Calculated properties

compound, space group, case, method, Seebeck coefficient at 900 K (doping 1e+18 per cm³) [μV/K], Seebeck coefficient at 900 K (doping 1e+19 per cm³) [μV/K], Seebeck coefficient at 900 K (doping 1e+20 per cm³) [μV/K], Seebeck coefficient at 900 K (doping 1e+21 per cm³) [μV/K]
Sr2MoO5, P1, electrons, r²SCAN + spin-orbit coupling, -823, -624, -426, -230
β-yttrium pyrosilicate, -, holes, r²SCAN + spin-orbit coupling, 844, 646, 448, 253
BiMg2GaO6, R3, holes, HSE06 + spin-orbit coupling, 884, 686, 488, 291
BaSO4, Pnma, electrons, r²SCAN + spin-orbit coupling, -575, -379, -201, -105